First-principles data

## ZrWS2 (zirconium tungsten sulfide) (space group Pmm2), -3% [010] uniaxial strain
PET-MAD-S 1.6 (machine-learned potential) results
volume: 15.9 Å³/atom

## anti-NiAs-type niobium(III) nitride
GGA-PBE results
lowest optical phonon at the zone centre (negative if imaginary): 168.8 cm⁻¹

## Ba2AgSb (barium silver antimonide) (space group Fm-3m), +1% biaxial strain parallel to (110)
DFT-LDA results
energy relative to the unstrained cell: 1.270 meV/atom
mean in-plane stress, positive in tension: 0.664 GPa

## manganese(IV) oxide (space group P4_2nm), at 8 GPa
DFT-LDA results
magnetic moment: 0.00 μB/atom

## ZnMg5S5Se (space group P2)
GGA-PBEsol results
calculated band gap: 2.87 eV

## BiOBr (space group P4/nmm), on the lattice of BiOCl
HSE06@PBE results
calculated band gap: 3.08 eV
measured: unstrained BiOBr (P4/nmm): band gap 2.8 eV

## ordered Ge0.25Sn0.375Si0.375 (space group R3m)
MACE-MPA-0 (machine-learned potential) results
volume: 26.3 Å³/atom

## ordered Si0.5Ge0.5 (space group P-3m1)
GFN1-xTB (tight binding) results
volume: 23.1 Å³/atom

## NbSi3C2Ge2 (space group Cmm2)
GGA-PBE results
volume: 15.8 Å³/atom

## MnFePtNi (space group Pmmm), -1% biaxial strain in the (100) plane
GGA-PBEsol results
remark: not the ground state
volume: 12.0 Å³/atom

## TiRuNiAl (space group P4mm)
PET-OMat-S (machine-learned potential) results
formation energy: -0.66 eV/atom

## ordered PbHf0.5Ti0.5O3 (space group R3m)
GGA-PBE results
remark: without LO-TO splitting
highest zone-center phonon: 778 cm-1